Computed values

4H-SiC, Mg_Si-P_C associate, 4H polytype, charge +1, spin 1, on the quasi-cubic site of C and the quasi-cubic site of Si, about Cs symmetry, nucleus: Si with 4 C at 1.85 to 1.88 Å, 1.85 Å from the atom with the most spin, mean of 2 alike, the higher in isotropic coupling's size of 2 such
functional: DFT-HSE06
net spin on the atom (in its Voronoi cell): 0.001 electrons
net s spin on the atom (in its PAW sphere): -0.004 electrons
net p spin on the atom (in its PAW sphere): -0.006 electrons
net d spin on the atom (in its PAW sphere): 0.010 electrons

polar orthorhombic HfO₂ [Pca2₁, #29], C_O-Va_O associate, charge +1, spin 1/2, on the O site with 4 Hf at a mean 2.18 Å and the O site with 4 Hf at a mean 2.18 Å, about C1 symmetry, nucleus: Hf with 6 O at 2.06 to 2.34 Å and 1 C at 2.44 Å, 2.44 Å from the atom with the most spin
functional: PBEsol on HSE06 geometries
remark: this charge is never the stable one; the electron may be partly the host's own
net spin on the atom (in its Voronoi cell): 0.036 electrons